DFT results

Q: What does PET-OMat-S (machine-learned potential) give for Ag2As2S3TeSe2 (Cm)?
A: The formation energy is 0.0 eV per atom.